Q: What does r2SCAN+rVV10 give for LiZrIrSn [F-43m]?
A: The G-modulus is 81 GPa and the Young's modulus is 207 GPa.

Task: estimate the time-dependent r2SCAN result for ReRuAl [P4mm].
Answer: energy loss at the strongest EEL peak by time-dependent density functional theory 25.8 eV

Task: estimate the r2SCAN+rVV10 result for a (11-20)-oriented surface of In3Al2BiSb4 [R3m].
Answer: E_vac − E_VBM 4.77 eV

Task: estimate the r²SCAN result for the (110) surface of NaAgIn2S4 [Imma].
Answer: E_vac − E_VBM 5.26 eV

Q: What does r²SCAN give for Hf2IrAl3 [P21/m]?
A: The G-modulus is 55 GPa and the Young's modulus is 145 GPa.

Task: estimate the r2SCAN with the gap of HSE06, with independent particles result for YBi5Ti3MoO18 [P1].
Answer: imaginary refractive index k of the film at 633 nm 0.00 and 633 nm refractive index (RI) of the film 2.47

Task: estimate the r²SCAN result for PrNiO3 [Pnma] (remark: 4f moments left out).
Answer: net magnetic moment μ 0.20 Bohr magnetons per atom

Task: estimate the r2SCAN+D4 result for La2HAsO2 [Cmcm].
Answer: net magnetic moment μ 0.00 Bohr magnetons per atom